F-modified Mo(110) (10.7 F nm⁻² added to the bare surface), recoil ejection of F from the surface, outermost F atom with 2 F-Mo bonds to the surface, 5.576 eV recoil along the outward surface normal, 0.84 nm² cell, 0 K, single trajectory by r2SCAN molecular dynamics → E_⊥(F) at t = 7.44 fs 4.34 eV, E_⊥(F) at t = 16.38 fs 2.72 eV, E_⊥(F) at t = 25.77 fs 1.72 eV, E_⊥(F) at t = 40.13 fs 1.08 eV, E_⊥(F) at t = 57.38 fs 0.91 eV